Computed values

Q: What does HSE06 give for the (100) surface of Ta3Mo in I4/mmm (9.2 Å film) (remark: doubtful: it includes the strain energy of another functional's geometry)?
A: The surface energy is 2.69 J/m2.

Q: What does r²SCAN+SOC give for a (100)-oriented Ti₃Zn₂Ga surface in Cmmm, No. 65 (4.0-Å-thick slab) (remark: doubtful: it includes the strain energy of another functional's geometry)?
A: The surface energy is 1.83 J/m2.

Task: estimate the r2SCAN result for a (100)-oriented WFeIr₂ surface in I4/mmm, No. 139 (3.8-Å-thick slab) (remark: doubtful: it includes the strain energy of another functional's geometry).
Answer: surface energy 3.19 J/m2

Q: What does MACE-MPA-0 (machine-learned potential) give for a (0001)-oriented Ta₃W₄Mo₂ surface in P3̄m1, No. 164 (16.5-Å-thick slab)?
A: The surface energy is 3.54 J/m2.

Task: estimate the HSE06 result for a (100)-oriented IrCo₅Ni surface in I4mm, No. 107 (3.8-Å-thick slab) (remark: doubtful: it includes the strain energy of another functional's geometry).
Answer: surface energy 2.08 J/m2

Q: What does r2SCAN give for the (100) surface of Zr2AuAg in I4/mmm (6.3 Å film)?
A: The surface energy is 1.47 J/m2.

Task: estimate the HSE06 result for a (110)-oriented NiCuAl₂ surface in Fm3̄m, No. 225 (10.3-Å-thick slab) (remark: doubtful: it includes the strain energy of another functional's geometry).
Answer: surface energy 1.42 J/m2

Task: estimate the PET-MAD-S 1.6 (machine-learned potential) result for the (11-20) surface of SrPdP in P63/mmc (8.2 Å film).
Answer: surface energy 1.10 J/m2